First-principles data

orthorhombic Ga1 O4 Ru1 in P21212 / r²SCAN / ρ_calc: 6.40 g cm⁻³ / formation energy ΔEcp relative to the most competing phases: -4 meV/atom / E_coh per atom: 4.89 eV/atom
orthorhombic Mo1 N5 Y3 in Pbcn / r²SCAN / ρ_calc: 5.25 g cm⁻³ / formation energy ΔEcp relative to the most competing phases: 8 meV/atom / E_coh per atom: 6.14 eV/atom
Nb2MoO6 in P21/c / r²SCAN / ρ_calc: 5.98 g cm⁻³ / formation energy ΔEcp relative to the most competing phases: 45 meV/atom / E_coh per atom: 6.50 eV/atom
monoclinic O6 Si1 Sn1 Zr1 in Cm / r²SCAN+rVV10 / ρ_calc: 5.36 g cm⁻³ / formation energy ΔEcp relative to the most competing phases: 143 meV/atom / E_coh per atom: 6.31 eV/atom
triclinic Al2 Co1 in P-1, NSP calculation / r²SCAN / ρ_calc: 4.82 g cm⁻³ / E_coh per atom: 4.31 eV/atom / density of states at the Fermi level: 0.476 per eV per atom
orthorhombic Be1 C3 Li2 in Pmma / r²SCAN / ρ_calc: 2.10 g cm⁻³ / formation energy ΔEcp relative to the most competing phases: 186 meV/atom / E_coh per atom: 4.91 eV/atom / density of states at the Fermi level: 0.28 per eV per atom
monoclinic Bi1 F1 O6 P2 in P21/c / r²SCAN+rVV10 / ρ_calc: 4.72 g cm⁻³ / formation energy ΔEcp relative to the most competing phases: 95 meV/atom / E_coh per atom: 4.94 eV/atom
Ni3GaP3 in I4/mmm / r²SCAN+rVV10 / ρ_calc: 5.73 g cm⁻³ / formation energy ΔEcp relative to the most competing phases: 264 meV/atom / E_coh per atom: 4.31 eV/atom / density of states at the Fermi level: 0.54 per eV per atom
monoclinic Ag2 Be2 S5 Sn1 in P21 / r²SCAN+rVV10 / ρ_calc: 4.26 g cm⁻³ / formation energy ΔEcp relative to the most competing phases: 85 meV/atom / E_coh per atom: 3.91 eV/atom
Cu4ZrO4 in R-3m / r²SCAN / ρ_calc: 6.45 g cm⁻³ / formation energy ΔEcp relative to the most competing phases: 288 meV/atom / E_coh per atom: 4.93 eV/atom / density of states at the Fermi level: 0.16 per eV per atom
orthorhombic Ga2 La1 P3 in Cmc21 / r²SCAN+rVV10 / ρ_calc: 4.29 g cm⁻³ / formation energy ΔEcp relative to the most competing phases: 214 meV/atom / E_coh per atom: 4.22 eV/atom
hexagonal Au1 Sb3 Ti2 Zn1 in P63mc / r²SCAN+rVV10 / ρ_calc: 7.86 g cm⁻³ / formation energy ΔEcp relative to the most competing phases: 219 meV/atom / E_coh per atom: 3.59 eV/atom / density of states at the Fermi level: 0.37 per eV per atom